With one-shot HSE06 on r2SCAN+rVV10 orbitals and geometries, we obtain for an unsupported (101) nanosheet comprising 8 cationic layers of orthorhombic Pca21-ZrO2 (polar axis ∥ c, double-sided H2O adsorption at 1 per 37 Å² per face) (remark: not checked against measurements; it may have no barrier to the lower form; sensitive to the arrangement of H; only metastable; the k-mesh can miss a band edge) an electron affinity of the negative polar surface of 3.50 eV.